- CaLa<sub>3</sub>Co<sub>2</sub>O<sub>8</sub> [Cm]: r2SCAN+U and HSE06 frequency of the highest polar LO mode 711 cm-1
- Sr2ZnAsP [Cmc21]: r2SCAN+rVV10 and r2SCAN (remark: signs depend on the cell's orientation) piezoelectric charge coefficient d15 -1.5 pC/N, piezoelectric charge coefficient d24 -22.2 pC/N, piezoelectric charge coefficient d31 0.7 pC/N, piezoelectric charge coefficient d32 -22.5 pC/N, piezoelectric charge coefficient d33 22.4 pC/N
- BaB<sub>2</sub>Se<sub>4</sub> [Cc]: r2SCAN and r2SCAN+rVV10 frequency of the highest polar LO mode 792 cm-1
- BaCdP<sub>2</sub>O<sub>7</sub> [P-1], calculated at 300 K: r2SCAN third- to second-order force ratio F<sub>3</sub>/F<sub>2</sub> in percent at classical thermal displacements 14, 100 × τ<sub>4ph</sub>⁻¹/τ<sub>total</sub>⁻¹ for heat-carrying modes 15, percentage of lattice thermal conductivity from wave-like tunnelling 25
- TeSe<sub>2</sub> [P1]: r2SCAN and r2SCAN+rVV10 frequency of the highest polar LO mode 222 cm-1
- TiGeTe<sub>6</sub> [C2/m], calculated at 300 K: r2SCAN+rVV10 third- to second-order force ratio F<sub>3</sub>/F<sub>2</sub> in percent at classical thermal displacements 19, 100 × τ<sub>4ph</sub>⁻¹/τ<sub>total</sub>⁻¹ for heat-carrying modes 14, percentage of lattice thermal conductivity from wave-like tunnelling 5
- AlPO4 [P6222], holes: r2SCAN + SOC (remark: The holes are so heavy that they may hop rather than move in bands, which the calculation assumes) maximum PF/τ at room temperature 23 ×10¹⁰ W/(m K² s), maximum PF/τ at 600 K 28 ×10¹⁰ W/(m K² s), maximum PF/τ at 900 K 29 ×10¹⁰ W/(m K² s)
- Cs<sub>2</sub>RbYF<sub>6</sub> [Fm-3m], hole carriers: r2SCAN + SOC maximum PF/τ at room temperature 28 ×10¹⁰ W/(m K² s), maximum PF/τ at 600 K 28 ×10¹⁰ W/(m K² s), maximum PF/τ at 900 K 25 ×10¹⁰ W/(m K² s)